* Am1 O9 Ra3 Sc2 [P-3m1]: r²SCAN effective density of valence states at 300 K 6.2e+19 per cm³, distance to the next valence band of its spin 0.09 eV, distance to the valence top of the other spin 0.31 eV
* ordered K0.5Li1.5PaS3 [C2/m]: r²SCAN effective density of valence states at 300 K 1.1e+21 per cm³, distance to the next valence band of its spin 0.01 eV, distance to the valence top of the other spin 1.93 eV
* Ni6OF11 [Amm2]: r2SCAN+U effective density of valence states at 300 K 1.3e+20 per cm³, distance to the next valence band of its spin 0.33 eV, distance to the valence top of the other spin 0.67 eV
* C8H12Cu2O8P2 [P21/c]: r2SCAN+rVV10 effective density of valence states at 300 K 1.1e+20 per cm³, distance to the next valence band of its spin 0.15 eV, distance to the valence top of the other spin 0.05 eV
* Cr1 K1 S1 Se1 [R3m]: r²SCAN effective density of valence states at 300 K 2e+20 per cm³, distance to the next valence band of its spin 0.00 eV, distance to the valence top of the other spin 0.06 eV
* Cs2CuFe3F12 [P-1]: r2SCAN+U effective density of valence states at 300 K 1.1e+21 per cm³, distance to the next valence band of its spin 1.65 eV, distance to the valence top of the other spin 1.01 eV
* Y7FeBr12 [P-1]: r2SCAN+rVV10 effective density of valence states at 300 K 5.4e+19 per cm³, distance to the next valence band of its spin 0.01 eV, distance to the valence top of the other spin 0.16 eV
* Cl6 Nb1 V1 [P-31m]: r2SCAN+U+rVV10 effective density of valence states at 300 K 2.2e+20 per cm³, distance to the next valence band of its spin 2.48 eV, distance to the valence top of the other spin 0.45 eV
* Na2VO(P2O7) [P21/c]: r2SCAN+U effective density of valence states at 300 K 2.8e+20 per cm³, distance to the next valence band of its spin 0.09 eV, distance to the valence top of the other spin 0.13 eV
* mercury dibromide (HgBr2) [P-3m1]: r2SCAN+rVV10 effective density of valence states at 300 K 2.3e+20 per cm³, distance to the next valence band 0.00 eV
* Fr2NaCmCl6 [Fm-3m]: r2SCAN+rVV10 effective density of valence states at 300 K 3.8e+20 per cm³, distance to the next valence band of its spin 0.00 eV, distance to the valence top of the other spin 0.54 eV
* Co1 Mg1 Mn3 O8 [R-3m]: r2SCAN+U effective density of valence states at 300 K 5.1e+20 per cm³, distance to the next valence band of its spin 0.05 eV, distance to the valence top of the other spin 0.04 eV
* C18H32MnN2O8P2 [P-1]: r2SCAN+rVV10 effective density of valence states at 300 K 7.2e+20 per cm³, distance to the next valence band of its spin 0.33 eV, distance to the valence top of the other spin 2.48 eV
* Zn2Mn3O8 [C2/m]: r2SCAN+U effective density of valence states at 300 K 1.4e+20 per cm³, distance to the next valence band of its spin 0.17 eV, distance to the valence top of the other spin 0.27 eV
* Li4 Np3 Se8 Y1 [R-3m]: r²SCAN effective density of valence states at 300 K 1e+20 per cm³, distance to the next valence band of its spin 0.00 eV, distance to the valence top of the other spin 1.51 eV
* Li2 Np1 S4 Tl2 [C2/m]: r²SCAN effective density of valence states at 300 K 3.1e+20 per cm³, distance to the next valence band of its spin 0.04 eV, distance to the valence top of the other spin 0.15 eV
* C16H16CuN2O10 [P-1]: r2SCAN+rVV10 effective density of valence states at 300 K 5.8e+20 per cm³, distance to the next valence band of its spin 0.50 eV, distance to the valence top of the other spin 0.35 eV
* Ge2 O7 Y1 Yb1 [C2]: r²SCAN effective density of valence states at 300 K 1.9e+21 per cm³, distance to the next valence band of its spin 0.00 eV, distance to the valence top of the other spin 0.48 eV
* Cd1 F6 Li2 Mn1 [R3]: r2SCAN+U effective density of valence states at 300 K 2.5e+21 per cm³, distance to the next valence band of its spin 0.00 eV, distance to the valence top of the other spin 2.35 eV
* Mg1 Ni1 O9 P2 Ti1 [Pnma]: r2SCAN+U effective density of valence states at 300 K 2.8e+20 per cm³, distance to the next valence band of its spin 0.00 eV, distance to the valence top of the other spin 0.20 eV
* Ac1 Mo1 O8 P2 [P-3]: r2SCAN+U effective density of valence states at 300 K 3.4e+20 per cm³, distance to the next valence band of its spin 0.12 eV, distance to the valence top of the other spin 1.60 eV
* C4H7CuNO5 [P21/c]: r2SCAN+rVV10 effective density of valence states at 300 K 6e+20 per cm³, distance to the next valence band of its spin 0.00 eV, distance to the valence top of the other spin 0.04 eV
* monoclinic manganese(II) metavanadate: r2SCAN+U effective density of valence states at 300 K 4.4e+19 per cm³, distance to the next valence band of its spin 0.87 eV, distance to the valence top of the other spin 1.71 eV
* Ba1 F12 Ir2 [P-1]: r2SCAN+rVV10 effective density of valence states at 300 K 2.2e+21 per cm³, distance to the next valence band of its spin 0.45 eV
* Bi2MnInO6 [P1]: r2SCAN+U effective density of valence states at 300 K 4.7e+19 per cm³, distance to the next valence band of its spin 0.62 eV, distance to the valence top of the other spin 0.62 eV
* Zn2NiTeO6 [C2/c]: r2SCAN+U effective density of valence states at 300 K 3.1e+20 per cm³, distance to the next valence band of its spin 0.00 eV, distance to the valence top of the other spin 0.50 eV
* Cl6 Gd1 Li1 Rb2 [Fm-3m]: r2SCAN+rVV10 effective density of valence states at 300 K 5.4e+20 per cm³, distance to the next valence band of its spin 0.00 eV, distance to the valence top of the other spin 0.00 eV
* CsCd2NpBr8 [P-3]: r2SCAN+rVV10 effective density of valence states at 300 K 6.2e+20 per cm³, distance to the next valence band of its spin 0.06 eV, distance to the valence top of the other spin 1.18 eV
* C4H4CuO6 [P21212]: r2SCAN+rVV10 effective density of valence states at 300 K 2e+20 per cm³, distance to the next valence band of its spin 0.00 eV, distance to the valence top of the other spin 0.43 eV
* Cs3Re4O4(PO4)3 [P-43m]: r²SCAN effective density of valence states at 300 K 3.7e+20 per cm³, distance to the next valence band of its spin 0.00 eV, distance to the valence top of the other spin 1.57 eV
* Ag1 F6 Mn1 [P-1]: r2SCAN+U effective density of valence states at 300 K 4.5e+20 per cm³, distance to the next valence band of its spin 0.63 eV, distance to the valence top of the other spin 0.34 eV
* Ag2 Na2 Se4 U1 [C2/m]: r²SCAN effective density of valence states at 300 K 7.8e+19 per cm³, distance to the next valence band of its spin 0.37 eV, distance to the valence top of the other spin 0.52 eV